DFT results

Calculations on interstitial H in amorphous InGaZnO4 (cooled at 3 K/ps) with HSE06 hybrid DFT (remark: a learned potential made the glass; not checked against measurements; the RPA puts such levels lower in energy) yield a standard deviation across defect sites of the +1/-1 thermodynamic transition level (non-hydride configurations excluded at charge -1) of 0.15 eV.